Crystal & Symmetry & System & Functional & Lattice parameter along the a axis [angstrom] & Unit-cell parameter c [angstrom] & Average distance from the impurity site to the 4 nearest atoms [angstrom] & ΔV_atom/V_atom [%] \\
\hline
Pt2Si & P31m & rhenium on the platinum site (4-fold site), 1 out of 18 & DFT (PBEsol) & 6.418 & 3.605 & 2.411 & 0.364 \\